DFT results

GGA-PBE predicts that neutral Ta_W in TaW₂N₃ [P6̄m2] (24 atoms per supercell, pure elements as reference) has a formation energy E_f of -2.29 eV.
r2SCAN+D3(BJ) predicts that Ga₂AlAsSb₂ [F222] has a computed band gap of 0.00 eV.